Calculations on the removal of one surface atom as Co(g) on initially bare Co(0001), after adsorbing 19.0 H per nm² (0.63 nm² cell) with RPBE//r²SCAN+rVV10 (remark: not checked against measurements; an upper bound) yield a removal energy (at the easiest site found, with any ligands taken from the surface) of 5.67 eV.

With rev-vdW-DF2//r²SCAN+rVV10, we obtain for the removal of one surface atom as ZnF2(g) on amorphous InGaZnO4 with 3.4 HF nm⁻² adsorbed on the clean surface (A = 1.16 nm² per surface cell) (remark: not checked against measurements; a rebuilt layer, which a real surface needn't reach; an upper bound; one patch of a glass that a learned potential made) a removal energy (at the easiest site found, with any ligands taken from the surface) of 3.58 eV.